Calculated properties

When nucleophilic attack by F⁻(aq) on the SiON model cluster Si(NH2)(OH)2-OSiH3 with rupture of the Si–O bond (associative pathway, 3 additional explicit waters, etchant concentration 1 mol/L) is calculated with ωB97M-V/SMD//B3LYP-D4 (remark: this method missed its lab check; the change with temperature is unreliable), the free energy of activation ΔG_act (80 °C, max. rise from reactants or any prior minimum) is 73.3 kJ mol⁻¹ and the log10 of the per-bond transition state theory rate in s⁻¹ at 80 °C in 1 M etchant is 2.0.

When the Si–O bond-breaking step in the wet etching of SiO2 (modeled by the Si(OH)2F-OSi(OH)3 cluster) by aqueous HF with acetic acid (3 additional explicit water molecules, 1 M preassociated etchant, associative pathway) is calculated with ωB97M-V/SMD//B3LYP-D4 (remark: this method missed its lab check; the change with temperature is unreliable), the free energy of activation ΔG_act (80 °C, max. rise from reactants or any prior minimum) is 47.1 kJ mol⁻¹ and the log10 of the Eyring rate constant per bond (s⁻¹) at 80 °C and 1 M preassociated etchant is 5.9.

We ran ωB97M-V/SMD//B3LYP-D4 on the aqueous cleavage of the Si-O bond of Si(OH)2F-OSiH3 (a cluster model of SiO2) by water (helped by H3PO4) (3 further explicit waters, etchant at 1 mol/L, associative path) (remark: this method missed its lab check; the change with temperature is unreliable) and found that its free energy of activation ΔG_act (80 °C, max. rise from reactants or any prior minimum) is 68.5 kJ mol⁻¹, its log10 of the per-bond transition state theory rate in s⁻¹ at 80 °C in 1 M etchant is 2.7, its free energy of activation ΔG_act (160 °C, max. rise from reactants or any prior minimum) is 87.2 kJ mol⁻¹ and its log10 of the per-bond transition state theory rate in s⁻¹ at 160 °C in 1 M etchant is 2.4.

When Si-O bond breaking by H3PO4(aq) in a cluster model of HSQ (SiH2(OSiH3)-OSiH3) (associative pathway, 3 additional explicit waters, etchant concentration 1 mol/L) is calculated with ωB97M-V/SMD//B3LYP-D4 (remark: this method missed its lab check; the change with temperature is unreliable), the free energy of activation ΔG_act (80 °C, max. rise from reactants or any prior minimum) is 81.0 kJ mol⁻¹, the log10 of the per-bond transition state theory rate in s⁻¹ at 80 °C in 1 M etchant is 0.9, the free energy of activation ΔG_act (160 °C, max. rise from reactants or any prior minimum) is 98.1 kJ mol⁻¹ and the log10 of the per-bond transition state theory rate in s⁻¹ at 160 °C in 1 M etchant is 1.1.